Calculated properties

formula; symmetry; case; functional; net moment [μB/atom]
FeZr₄N₂; Cmcm, #63; spins alternating (001) planes; SOGGA; 0.0